Simulation summary

DFT-r2SCAN predicts that orthorhombic Sr$_2$CuS$_2$O in Immm (remark: doubtful: the cell and its end members may not have kept one structure) has an alloy formation enthalpy from the Immm parent compounds Sr$_2$CuO$_3$ and Sr$_2$CuS$_3$ of 57.08 meV atom⁻¹.